crystal	case	theory	remark	result
4-layer stack of InSe in AbbA CaaC AccA CbbC stacking	bottom-up stacking notation, uppercase anions	r²SCAN+rVV10	-	interlayer distance between the facing atomic planes of layers 1 and 2 from the bottom 3.120 Å; interlayer distance between the facing atomic planes of layers 2 and 3 from the bottom 3.160 Å; interlayer distance between the facing atomic planes of layers 3 and 4 from the bottom 3.120 Å
bare Ru(0001)	reaction Ru(tmm)(CO)3 → C7H5O3Ru* + H* (by C-H scission; Ru(tmm)(CO)3 = tricarbonyl(trimethylenemethane)ruthenium) at a full inhibitor layer of methanesulfonic acid (bound by MeSO3H → CH3SO3* + ½ H2; 5.7 per nm²), 1.57 nm² cell, gas at 10 Pa	transition-state theory on rev-vdW-DF2//r²SCAN+rVV10	not checked against measurements; a higher saddle may lie on the way; an inhibitor lifts off the surface, over an unknown barrier; assumes that the H is carried off; includes a rearrangement of the surface; the inhibitors move aside, over an unknown barrier; with estimated vibrations	log10 of the net turnover frequency in s⁻¹ at 150 °C, neglecting competing reactions -28.4; log10 of the net turnover frequency in s⁻¹ at 250 °C, neglecting competing reactions -23.2; log10 of the net turnover frequency in s⁻¹ at 350 °C, neglecting competing reactions -19.6
Ni + Rb system (two neutral atoms in free space)	lowest-energy electronic solution found, vs. two non-interacting atoms	scalar-relativistic LDA	not checked against measurements	E_int at R = 0.6 Å 926.4 eV; E_int at R = 0.7 Å 532.0 eV; E_int at R = 0.8 Å 297.0 eV; E_int at R = 0.9 Å 171.5 eV; E_int at R = 1 Å 102.3 eV; E_int at R = 1.1 Å 62.19 eV
hydrogenated amorphous silicon carbide (a-SiC:H, 42 at.% H, Si40C44H60 cell)	reaction Si-Si + NH3 → Si-NH2 + H-Si of one molecule with one Si-Si bond, at one 2.39 Å bond picked for a low product, with the attacked Si bonded to 1 H, 2 C and 1 Si, and the leaving Si to 2 C and 2 Si at angles of 95°, 115° and 130° to the bond	r²SCAN+rVV10	this method missed its lab check on reaction energies; the glass is a bond-switching model	Δ_rE relative to the infinitely separated molecule and glass, negative if exoergic -0.38 eV
InP	point defect Na_{In}, in the q = -2 charge state	DFT-r2SCAN	-	separation between the sodium atom and each of its 4 nearest phosphorus atoms 2.64 Å; Na–P bond-stretching force constant (4 nearest P neighbours) 3.3 eV/Å²
HfO2 in the antipolar orthorhombic phase, space group Pbca (No. 61)	-3% biaxial strain relative to the polar phase's (001) plane, lowest-energy orientation for this phase	r²SCAN+rVV10	not checked against measurements	shortest pseudocubic lattice parameter 4.868 Å; median of the three pseudocubic lattice parameters 5.074 Å; longest edge of the pseudocubic cell 5.261 Å
interstitial O in amorphous In-Zn-O with an In/Zn atomic ratio of 5/1	Fermi level at the conduction band edge, relative to ½O2	HISS	a learned potential made the glass; not checked against measurements, and a related check on crystals missed	standard deviation of the defect formation energy across sites (q = 0) 0.25 eV; standard deviation of the defect formation energy across sites (q = -2) 0.30 eV
amorphous InGaZnO4	O vacancy (charge +1; the missing O was bonded to 1 In, 1 Ga and 2 Zn; nearest metals Ga at 1.8 Å, Zn at 2.1 Å, Zn at 2.1 Å, In at 2.7 Å and In at 3.2 Å)	DFT-HSE06	not checked against measurements; a learned potential made the glass	E_q − ½(E_(q−1) + E_(q+1)) (> 0: charge state q never stable) 1.38 eV
bare W(110)	reaction MoCl5 → MoCl4* + Cl*, 1.13 nm² cell	r²SCAN+rVV10	this method missed its lab check on barriers; a lower, reacted state exists	activation barrier from the adsorbed state 0.03 eV
gas-phase dissociative ionization e⁻ + GeH2(SMe2) → GeH2 + Me2S⁺ + 2 e⁻	-	B2GP-PLYP-D3(BJ)//ωB97X-D3(BJ)	not checked against measurements	0 K thermochemical threshold energy 9.55 eV
oxidation of the Si–Si bond in the silicon cluster model Si(OH)2F-SiH3 by HO2⁻ in aqueous solution	reactants plus 3 explicit H2O, etchant conc. 1 M, multistep oxidative route	LC-ωPBE-D3(BJ)/SMD//B3LYP-D4	this method missed its lab check	Gibbs free energy of the reactant complex relative to the separated reactants at 25 °C -23.3 kJ mol⁻¹; Gibbs free energy change at 25 °C from the separated reactants to transition state 1 (Si-O bond-forming step) 7.3 kJ mol⁻¹; Gibbs energy of the addition intermediate at 25 °C measured from the isolated reactants -22.8 kJ mol⁻¹; G_rel of TS2 (Si–O formation + Si–Si scission + O–O scission + H transfer, 25 °C, zero at isolated reactants) 32.9 kJ mol⁻¹; Gibbs free energy of the product complex relative to the separated reactants at 25 °C -554.8 kJ mol⁻¹
AlCl3 adsorbed on AlN(0001), with three F for every four top Al atoms	coverage 1.00 per nm², reacted: split into AlCl2 (on Al and F) and Cl (on Al), 1 Al-Cl bond opened	RPBE-D3//r²SCAN+rVV10	not checked against measurements; the slab has an unscreened polarization field; counts from the monomer, though the vapour can be largely dimers; other products may be lower	E_ads for reactive adsorption from the gas phase (negative if exothermic) -3.31 eV
reaction C5H6* → C5H5* + H* on the Al-terminated Al3Ti(110) surface	-	harmonic transition-state theory on rev-vdW-DF2	this method missed its lab check on barriers	log₁₀ of the forward rate constant k_f (s⁻¹) at 200 °C 8.0; log₁₀ of the forward rate constant k_f (s⁻¹) at 300 °C 9.0; log₁₀ of the forward rate constant k_f (s⁻¹) at 400 °C 9.7; log10 of the reactive sticking coefficient at 300 °C -1.4
amorphous Al2O3 with 7.2 OH per nm²	reaction Ru(tmm)(CO)3 → Ru(tmm)(CO)2* + CO (Ru(tmm)(CO)3 = tricarbonyl(trimethylenemethane)ruthenium) at a full inhibitor layer of butylphosphonic acid (bound by BuPO3H2 + OH* → PC4H10O3* + H2O; 5.4 per nm²), 1.11 nm² cell, gas at 10 Pa	transition-state theory on r²SCAN+rVV10	not checked against measurements; a structure isn't fully relaxed; a surface atom is drawn up, over an unknown barrier; from a constrained structure, not a true saddle; one patch of a glass that a learned potential made; the final products' energy is unknown; the reference layer relaxed to a lower form; the slab has a lower form; with estimated vibrations	log10 of the net turnover frequency in s⁻¹ at 150 °C, neglecting competing reactions -179.3; log10 of the net turnover frequency in s⁻¹ at 250 °C, neglecting competing reactions -145.1; log10 of the net turnover frequency in s⁻¹ at 350 °C, neglecting competing reactions -121.8
amorphous Ga-Zn oxide (Ga:Zn = 1:2)	O atom (neighbours Ga at 1.86 Å (which has 3 O), Zn at 2.01 Å (4 O), Zn at 2.02 Å (4 O), Zn at 2.05 Å (4 O); 3.18 Å from the defect) at an O vacancy (charge +1; the missing O was bonded to 3 Ga; nearest metals Ga at 1.6 Å, Ga at 1.9 Å, Ga at 2.4 Å, Zn at 3.5 Å and Zn at 3.7 Å)	LAK on r²SCAN geometries	not checked against measurements; a learned potential made the glass; this form is never the stable one in HSE06	isotropic hyperfine interaction constant of the ¹⁷O nucleus -49.4 MHz; smallest-magnitude ¹⁷O A-tensor principal component -33.5 MHz; intermediate-magnitude principal value of the ¹⁷O hyperfine tensor -34.2 MHz; largest-magnitude ¹⁷O A-tensor principal component -80.6 MHz
β-Si3N4(0001) slab terminated by 6.0 NH2 and 6.0 NH per square nanometer of surface	surface N atom (bonded to 2 H and Si, and to F of the adsorbate; donating an H bond to F; level with the adsorbate-free surface's top heavy atom) beside reacted ClF3 (split into ClF2 (with no bond to the surface) and F (on N)), surface concentration Γ = 0.67 nm⁻²	r²SCAN ΔSCF on r²SCAN+rVV10 geometries	its lab check passed, but had no case like this; other products may be lower	initial-state contribution to the N 1s core-level shift relative to the substrate peak 5.24 eV